Calculated properties

With r²SCAN, we obtain for KH<sub>3</sub>As<sub>4</sub>O<sub>12</sub> (P1) an average electron effective mass of 0.57 m_e.
Calculations on double perovskite TiMgLa<sub>2</sub>O<sub>6</sub> with GW (G0W0 from r2SCAN) yield a QP renormalization factor Z<sub>VBM</sub> of 0.76 and a Z(CBM) of 0.76.
With r2SCAN+U, we obtain for CrCdKF<sub>6</sub> (P-31c) an E(VB) − E(VB−1) in the spin channel of the valence-band maximum of 0.00 eV and a depth of the opposite-spin valence-band top below the VBM of 1.87 eV.
With r²SCAN, we obtain for AuCu<sub>4</sub>Ca<sub>2</sub>As<sub>3</sub> (P-4m2) a Cu 3d orbital occupancy per atom of 9.8, a copper 3d band centre (filled states only, Fermi level at zero) of -3.18 eV, an Au 5d orbital occupancy per atom of 9.7, a gold 5d band centre (filled states only, Fermi level at zero) of -4.99 eV, an As 4s orbital occupancy per atom of 1.7 and an arsenic 4s band centre (filled states only, Fermi level at zero) of -11.54 eV.